Calculated properties

Formula; Symmetry; Case; Method; Result
zinc-blende AlP; F-43m; -; DFT (PBE); hole mass (harmonic mean over directions) 0.352 m_e
tetragonal BeZnS2; P-4m2, No. 115; +0.5% uniaxial strain along [100]; DFT (PBE); volume 17.2 Å³/atom